Computed values

1. interstitial H near the interface of SiO2 on relaxed Si0.5Ge0.5(001), 1.0 Å from interface 2 on the a-SiO2 side, q = +1: 1 Ge + 1 Si neighbours, q = -1: 1 Si neighbours: DFT-HSE06 (remark: one site in one model; a metastable level; this method missed its lab check) transition level above valence band of amorphous SiO2 (0/-1) 4.83 eV, transition level below conduction band of amorphous SiO2 (0/-1) 2.64 eV
2. Si-site In near the a-SiO2/a-InGaZnO4 interface, 1.4 Å from interface 1 in a-SiO2, coordinated by 4 O: DFT-HSE06 (remark: one site in one model; this method missed its lab check) transition level above valence band of amorphous SiO2 (0/-1) 1.15 eV, transition level below conduction band of amorphous SiO2 (0/-1) 6.32 eV
3. substitutional carbon defect (C_Si) near the SiO2-on-SiC interface (4H polytype, (1-100) plane), 1.3 Å into 4H-SiC from interface 2, site bonded to 3 C + 1 O: DFT-HSE06 (remark: one site in one model; one charge is only metastable; this method missed its lab check) transition level above valence band of amorphous SiO2 (0/-1) 6.54 eV, transition level below conduction band of amorphous SiO2 (0/-1) 0.93 eV, transition level above valence band of 4H-SiC (0/-2) 3.75 eV, transition level below conduction band of 4H-SiC (0/-2) -0.61 eV, transition level above valence band of amorphous SiO2 (0/-2) 6.24 eV, transition level below conduction band of amorphous SiO2 (0/-2) 1.23 eV
4. near-interface O vacancy in SiO2/Si(111), 0.6 Å from interface 1 in a-SiO2, coordinated by 2 Si: DFT-HSE06 (remark: one site in one model; one charge is only metastable; this method missed its lab check) transition level above valence band of amorphous SiO2 (+2/0) 2.94 eV, transition level below conduction band of amorphous SiO2 (+2/0) 4.53 eV, transition level above valence band of Si (+1/0) -0.88 eV, transition level below conduction band of Si (+1/0) 2.01 eV, transition level above valence band of amorphous SiO2 (+1/0) 2.63 eV, transition level below conduction band of amorphous SiO2 (+1/0) 4.84 eV
5. an N vacancy near the interface of SiO2 on Si3N4 (model 2), 6.3 Å into the amorphous Si3N4 from interface 2, at a site bonded to 3 Si: DFT-HSE06 (remark: one site in one model; this method missed its lab check) transition level above valence band of amorphous SiO2 (+1/0) 4.13 eV, transition level below conduction band of amorphous SiO2 (+1/0) 3.35 eV, transition level above valence band of amorphous Si3N4 (0/-1) 2.61 eV, transition level below conduction band of amorphous Si3N4 (0/-1) 1.83 eV, transition level above valence band of amorphous SiO2 (0/-1) 5.22 eV, transition level below conduction band of amorphous SiO2 (0/-1) 2.25 eV
6. an O vacancy near the interface of amorphous SiO2 on β-Ga2O3(010), 0.4 Å into the amorphous SiO2 from interface 1, at a site bonded to 2 Ga + 1 Si: DFT-HSE06 (remark: one site in one model; a metastable level; not converged with the cell's size; this method missed its lab check) transition level above valence band of amorphous SiO2 (+1/0) 2.97 eV, transition level below conduction band of amorphous SiO2 (+1/0) 4.51 eV
7. H interstitial close to the Ge(001)/SiO2 interface, on the a-SiO2 side, 5.6 Å from interface 2, bonds: 1 O at charge +1, 1 Si at charge -1: DFT-HSE06 (remark: one site in one model; one charge is only metastable; its depth differs with its charge; this method missed its lab check) transition level above valence band of amorphous SiO2 (+1/-1) 4.65 eV, transition level below conduction band of amorphous SiO2 (+1/-1) 2.83 eV
8. Ge vacancy near the interface between SiO2 and relaxed Si0.25Ge0.75(001), z = 9.0 Å into Si0.25Ge0.75, with z = 0 at interface 2, site surrounded by 3 Ge and 1 Si nearest neighbours: DFT-HSE06 (remark: one site in one model; one charge is only metastable; not converged with the cell's size; this method missed its lab check) transition level above valence band of amorphous SiO2 (-3/-4) 5.56 eV, transition level below conduction band of amorphous SiO2 (-3/-4) 1.91 eV